Computed values

When the reaction O-H* + Mo(C6H6)2 → O-Mo(C6H6)(C6H6·H)* on model SiOCH: methylated a-SiO2, 2.8 Si-CH3 nm⁻², 1.4 OH nm⁻² (1.45 nm² cell) is calculated with HSE06-D3(BJ)//r²SCAN+rVV10 (remark: r2SCAN+rVV10 missed its lab check on barriers; a lower path may exist; a structure isn't fully relaxed; one patch of a glass that a learned potential made; the slab may have a lower form), the TS energy relative to separated reactants is 0.79 eV.